{"formula": "surface reaction TiNBr2(ads) + H(ads) → TiNBr(ads) + HBr(ads) on N/Ti-terminated TiN(100)", "xc": "harmonic transition-state theory on rev-vdW-DF2", "remark": "this method missed its lab check on barriers; freeing the products takes more than this barrier; only an estimate, as no saddle converged; a reactant or product has no intact minimum", "log10 of the forward rate constant in s⁻¹ at 200 °C, per site at unit coverages": -8.7, "log10 of the forward rate constant in s⁻¹ at 300 °C, per site at unit coverages": -4.7, "log10 of the forward rate constant in s⁻¹ at 400 °C, per site at unit coverages": -1.9}
{"formula": "zircon-type hafnium orthosilicate", "case": "interstitial Cl, in the growth that favours it most, with chemical potentials relative to the elements of -1.2 eV for Cl", "xc": "r2SCAN with HSE06 band edges", "remark": "a lower state may be missing; an unsure finite-size correction; not checked against measurements", "E_f(q = +5, EF = E_VBM) [eV]": 1.51, "E_f(q = +4, EF = E_VBM) [eV]": 1.33}
{"formula": "amorphous In-Ga mixed oxide with a molar In-to-Ga ratio of 3:1", "case": "H on metal at an O vacancy holding one H (charge +1)", "xc": "r²SCAN", "remark": "such values missed their lab check, which had only other elements; a learned potential made the glass; some sites include a lasting rearrangement of the glass", "²H C_Q magnitude (mean of 12 sites) [MHz]": 0.053, "unsigned quadrupolar coupling C_Q of the ²H nucleus, lowest value among 12 sites [MHz]": 0.026, "max. absolute ²H QCC (C_Q, 12 sites) [MHz]": 0.073, "1σ spread in the magnitude of C_Q(²H) across 12 sites [MHz]": 0.018, "size of the quadrupole coupling C_Q of ²H (mean over the 3 sites where it's bonded to 3 In) [MHz]": 0.030, "size of the quadrupole coupling C_Q of ²H (mean over the 5 sites where it's bonded to 1 In and 1 Ga) [MHz]": 0.062}
{"formula": "amorphous In-Ga-Zn-O (In:Ga:Zn = 1:3:6)", "case": "O atom (bonded to 1 Ga and 3 Zn; to 1 Ga and 2 Zn without the defect; 3.49 Å from the defect) at interstitial H (charge +1; as a hydroxyl; nearest metals Zn at 2.4 Å, Ga at 2.4 Å, Ga at 2.5 Å, Ga at 2.5 Å and Zn at 2.6 Å)", "xc": "HSE06 on r2SCAN geometries", "remark": "such values missed their lab check; a learned potential made the glass; includes a lasting rearrangement of the glass; the sign means little, as η is near 1", "¹⁷O quadrupolar coupling constant C_Q [MHz]": -3.59}